Computed values

1. BaSrZrNbO6 in P4mm: r²SCAN density 5.98 g/cm^3, signed distance to the hull of all other phases (positive above) 36 meV per atom, crystal binding energy relative to isolated atoms 6.62 eV per atom, D(EF) 0.14 per eV per atom